Calculated properties

Within HSE, a neutral Te-on-Pd antisite (6-fold site) in MgPd7As2Te2 in I4/mmm (24-atom cell) is found to have a density of states within about 0.4 eV of the Fermi energy of 0.319 states/eV per atom.

A substitutional antimony impurity at the aluminum site in C38-type manganese aluminum germanide (1/8 substitution) was studied in PET-OMat-S (machine-learned potential), where its substitution energy equals 1.46 eV.

Within vdW-DF2, a substitutional cadmium impurity at the gallium site in L12 ScGa3 in Pm-3m, cubic (1/24 substitution) is found to have a density of states within about 0.4 eV of the Fermi energy of 0.368 states/eV per atom.

A neutral strontium vacancy defect in SrRuFeGe2 in I-4m2, tetragonal (vs. pure elements, 25 atoms/cell) was studied in GGA-PBEsol, where its E_f equals 3.56 eV.

A substitutional niobium impurity at the tungsten site (6-fold site) in a sheet of WSTe (1/12 substitution) was studied in HSE (remark: doubtful: it includes the strain energy of another functional's geometry), where its substitution energy equals -1.05 eV.

the MgCo2B2 (100) surface in I4/mmm, tetragonal (film 6.9 angstroms in thickness) was studied in GGA-PBEsol, where its computed energy band gap equals 0.00 eV.

A neutral gold vacancy defect in KAuC2 in P4/mmm, tetragonal (simulation box of 32 atoms) was studied in DD-RSH-CAM, where its computed maximum gap around the Fermi energy equals 2.399 eV, its computed E_LUMO − E_HOMO equals 0.937 eV, its net spin magnetic moment per cell equals 1 μ_B and its largest on-site spin moment equals 0.205 μ_B.

Within mBEEF, the V4Cr5 (110) surface in I4/mmm, tetragonal (film 6.1 angstroms in thickness) is found to have a density of states within about 0.2 eV of the Fermi energy of 1.182 states/eV per atom.

A neutral tin vacancy defect (site 4 of 4) in SrY2Sn9 in P4/mmm, tetragonal (simulation box of 24 atoms) was studied in GGA-PBEsol, where its density of states within about 0.4 eV of the Fermi energy equals 0.493 states/eV per atom.

V2NiPt3Si6 in Fmm2, orthorhombic was studied in PBEsol+DMFT, where its computed energy band gap equals 0.00 eV.

A neutral aluminum-on-zinc antisite in LaZnAl in Pnma, orthorhombic (vs. pure elements, 24 atoms/cell) was studied in MACE-MPA-0 (machine-learned potential), where its E_f equals -0.06 eV.

Within r²SCAN, a substitutional mercury impurity at the gallium site in YCoGa in P31m, trigonal (1/9 substitution) (remark: doubtful: the cells may differ in a second way, such as a distortion that only some of them made, so their differences needn't come from the stated change) is found to have a density of states within about 0.4 eV of the Fermi energy of 0.811 states/eV per atom.

A neutral titanium-on-zirconium antisite (site 1 of 2) in MgZrTiO5 in Cm, monoclinic (vs. pure elements, 48 atoms/cell) was studied in GGA-PBEsol, where its E_f equals 0.70 eV.

Within v2-sregTM, a substitutional iron impurity at the ruthenium site (next to 8 Al) in TiTa2Ru5Al2 in P4/mmm, tetragonal (20% Fe substitution) is found to have a density of states within about 0.4 eV of the Fermi energy of 0.521 states/eV per atom.

HAlSO5 in C2/c was studied in BLYP, where its computed maximum gap around the Fermi energy equals 5.946 eV and its computed E_LUMO − E_HOMO equals 5.946 eV.

Within HSE, a neutral phosphorus vacancy defect (site 1 of 4) in In5Ga3P4As4 in R3m, rhombohedral (simulation box of 48 atoms) (remark: doubtful) is found to have a net spin magnetic moment per cell of 1 μ_B.

Within HSE, a neutral copper vacancy defect (site 3 of 4) in Pt2NiCu5 in Pmmm, orthorhombic (vs. pure elements, 32 atoms/cell) (remark: doubtful: it includes the strain energy of another functional's geometry) is found to have an E_f of 1.31 eV.

Within HSE, Zr2NiGe2 in C2/m is found to have a density of states within about 0.2 eV of the Fermi energy of 0.391 states/eV per atom.

A substitutional iridium impurity at the silicon site in tantalum disilicide in P3_212, trigonal (1/18 substitution) was studied in GGA-PBEsol, where its density of states within about 0.4 eV of the Fermi energy equals 0.353 states/eV per atom.

AsSBr in P2_1/m, monoclinic was studied in r2SCAN+D3(BJ)-ATM, where its cell volume per atom equals 25.8 Å3/atom.

the Zr2PdAl (110) surface in P4/mmm, tetragonal (film 4.2 angstroms in thickness) was studied in r2SCAN+D3(BJ), where its surface energy σ equals 1.90 J/m2.

perovskite potassium nickel trifluoride in Pm-3m, cubic was studied in TPSS, where its largest on-site spin moment equals 1.606 μ_B. In experiments on it, the ordered moment is 2.2 μB (perovskite, for Ni).

Within HSEsol, Cu9Al2In in Immm is found to have a density of states within about 0.4 eV of the Fermi energy of 0.207 states/eV per atom.

TiNb5CoNi5 in Imm2, orthorhombic was studied in GGA-PBEsol (remark: doubtful: the cell and its end members may not have kept one structure), where its TiNb5Co6–TiNb5Ni6 mixing energy (Immm endmembers as reference) equals 4.605 meV atom⁻¹.